Computed values

Formula & Space group & System & Method & Formation energy [eV/atom] \\
\hline
EuIrIn2 & Cmcm & - & r2SCAN meta-GGA & -0.59 \\
BaFe$_2$H$_6$ (barium iron hydride) & P-31m, no. 162 & spin polarisation off & r2SCAN meta-GGA & -0.07 \\
Zn$_2$V$_3$O$_8$ (zinc vanadium oxide) & P6$_3$mc, no. 186 & - & HSE06 hybrid DFT & -2.24 \\
HfTaSe$_4$ (hafnium tantalum selenide) & C2/m, no. 12 & - & vdW-DF3-opt2 & -1.04 \\